{"compound": "LiCNS", "space_group": "Pnma", "system": "neutral Li vacancy, 32-atom cell", "method": "HSE06", "remark": "doubtful", "net magnetic moment of the simulation cell (spin only) [Bohr magnetons]": 0.500, "maximum local spin moment [Bohr magnetons]": 0.109}
{"compound": "Gd2Nb2PO7", "space_group": "P1", "system": "close pair", "method": "r2SCAN", "net magnetic moment of the simulation cell (spin only) [Bohr magnetons]": 28, "maximum local spin moment [Bohr magnetons]": 6.753}
{"compound": "LiNbO3-type MgTiO3", "space_group": "R3c", "system": "Ir substituting for Ti, 25% Ir", "method": "LDA", "net magnetic moment of the simulation cell (spin only) [Bohr magnetons]": 1, "maximum local spin moment [Bohr magnetons]": 0.559}
{"compound": "monoclinic indium germanate", "system": "Li incorporated on the In sublattice (Li_In), substitution level 1/6", "method": "PBEsol", "net magnetic moment of the simulation cell (spin only) [Bohr magnetons]": 2, "maximum local spin moment [Bohr magnetons]": 0.324}
{"compound": "ceria (cerium dioxide)", "system": "C incorporated on the O sublattice (C_O), 2.5% C doping", "method": "r2SCAN", "net magnetic moment of the simulation cell (spin only) [Bohr magnetons]": 2, "maximum local spin moment [Bohr magnetons]": 1.159}
{"compound": "Ga8Se5S3", "space_group": "P3m1", "system": "Zn substituting for Ga (site 2 of 8), 1 in 24", "method": "r2SCAN+D3(BJ)", "remark": "doubtful", "net magnetic moment of the simulation cell (spin only) [Bohr magnetons]": 0.125, "maximum local spin moment [Bohr magnetons]": 0.014}
{"compound": "CdCrF₆", "space_group": "R3̄, No. 148", "system": "neutral Cd antisite on the Cr site (Cd_Cr), supercell of 32 atoms", "method": "PBEsol", "net magnetic moment of the simulation cell (spin only) [Bohr magnetons]": 4, "maximum local spin moment [Bohr magnetons]": 1.204}
{"compound": "Ca₃SnF₂", "space_group": "Cmcm, No. 63", "system": "Na incorporated on the Ca sublattice (Na_Ca) (4-fold site), substitution level 1/12", "method": "r2SCAN+D3(BJ)", "net magnetic moment of the simulation cell (spin only) [Bohr magnetons]": 1, "maximum local spin moment [Bohr magnetons]": 0.179}
{"compound": "SrZn2F6", "space_group": "C2/m", "system": "neutral Zn vacancy, 36-atom cell", "method": "vdW-DF-C09", "remark": "doubtful", "net magnetic moment of the simulation cell (spin only) [Bohr magnetons]": 2}
{"compound": "Zn₂PBr", "space_group": "I4̄2d, No. 122", "system": "neutral H in an interstitial position (Hᵢ), supercell of 32 atoms", "method": "r2SCAN", "net magnetic moment of the simulation cell (spin only) [Bohr magnetons]": 1, "maximum local spin moment [Bohr magnetons]": 0.268}
{"compound": "K2CuBr3", "space_group": "Pnma", "system": "neutral K vacancy (7-fold site), 48-atom cell", "method": "r2SCAN", "net magnetic moment of the simulation cell (spin only) [Bohr magnetons]": 1, "maximum local spin moment [Bohr magnetons]": 0.125}
{"compound": "ZnSbI", "space_group": "Cmcm, No. 63", "system": "neutral I antisite on the Zn site (I_Zn), supercell of 30 atoms", "method": "LDA", "remark": "doubtful", "net magnetic moment of the simulation cell (spin only) [Bohr magnetons]": 0.000, "maximum local spin moment [Bohr magnetons]": 0.000}
{"compound": "Ga₄Al₂P₃Sb₃", "space_group": "P3m1, No. 156", "system": "neutral vacant Ga site (Vac_Ga) (site 2 of 4), supercell of 36 atoms", "method": "TM", "remark": "doubtful: the moment doesn't fit the electron count, so bands are partly filled on this k-mesh", "net magnetic moment of the simulation cell (spin only) [Bohr magnetons]": 0.647, "maximum local spin moment [Bohr magnetons]": 0.057}
{"compound": "BaZrAs2O8", "space_group": "C2/m", "system": "Ge substituting for As, 1 in 8", "method": "BEEF-vdW", "net magnetic moment of the simulation cell (spin only) [Bohr magnetons]": 1.001, "maximum local spin moment [Bohr magnetons]": 0.629}
{"compound": "Sc4In3AlN8", "space_group": "Pmm2", "system": "neutral N vacancy (site 3 of 6), 32-atom cell", "method": "r2SCAN", "remark": "doubtful", "net magnetic moment of the simulation cell (spin only) [Bohr magnetons]": 0.375, "maximum local spin moment [Bohr magnetons]": 0.052}
{"compound": "Cs₂IrOCl₅", "space_group": "Cmcm, No. 63", "system": "Se incorporated on the O sublattice (Se_O), substitution level 1/4", "method": "r2SCAN", "remark": "doubtful: two programs disagree under PBEsol", "net magnetic moment of the simulation cell (spin only) [Bohr magnetons]": 4}
{"compound": "VSe (vanadium monoselenide)", "space_group": "Cmcm, No. 63", "system": "Mo incorporated on the vanadium sublattice (Mo_V), substitution level 1/16", "method": "HLE16", "remark": "doubtful: the moment doesn't fit the electron count, so bands are partly filled on this k-mesh", "net magnetic moment of the simulation cell (spin only) [Bohr magnetons]": 0.596, "maximum local spin moment [Bohr magnetons]": 3.020}
{"compound": "KHBrI", "space_group": "Pm, No. 6", "system": "neutral native K interstitial (Kᵢ), supercell of 48 atoms", "method": "HSE06", "remark": "doubtful", "net magnetic moment of the simulation cell (spin only) [Bohr magnetons]": 1}
{"compound": "gamma-tellurium dioxide", "system": "Br incorporated on the O sublattice (Br_O) (next to 1 Te), substitution level 1/16", "method": "LAK", "net magnetic moment of the simulation cell (spin only) [Bohr magnetons]": 1, "maximum local spin moment [Bohr magnetons]": 0.404}
{"compound": "gadolinium titanate pyrochlore", "system": "Hf incorporated on the Ti sublattice (Hf_Ti), substitution level 1/8", "method": "PBEsol", "net magnetic moment of the simulation cell (spin only) [Bohr magnetons]": 56, "maximum local spin moment [Bohr magnetons]": 6.838}
{"compound": "CsB₂TaO₆", "space_group": "Pmn2₁, No. 31", "system": "P incorporated on the O sublattice (P_O) (site 1 of 4), substitution level 1/24", "method": "SCAN+rVV10", "net magnetic moment of the simulation cell (spin only) [Bohr magnetons]": 1, "maximum local spin moment [Bohr magnetons]": 0.357}
{"compound": "Zn₂GeO₄ (zinc germanate)", "space_group": "I4₁/amd, No. 141", "system": "Bi incorporated on the Ge sublattice (Bi_Ge), substitution level 1/4", "method": "r2SCAN", "remark": "doubtful", "net magnetic moment of the simulation cell (spin only) [Bohr magnetons]": 0.375, "maximum local spin moment [Bohr magnetons]": 0.065}
{"compound": "beta-cristobalite silica", "space_group": "I4̄2d, No. 122", "system": "Fe incorporated on the Si sublattice (Fe_Si), substitution level 1/8", "method": "WC", "net magnetic moment of the simulation cell (spin only) [Bohr magnetons]": 4, "maximum local spin moment [Bohr magnetons]": 2.998}
{"compound": "wurtsalt ZnZrN₂", "system": "Si incorporated on the N sublattice (Si_N) (6-fold site), substitution level 1/18", "method": "r2SCAN", "net magnetic moment of the simulation cell (spin only) [Bohr magnetons]": 1, "maximum local spin moment [Bohr magnetons]": 0.269}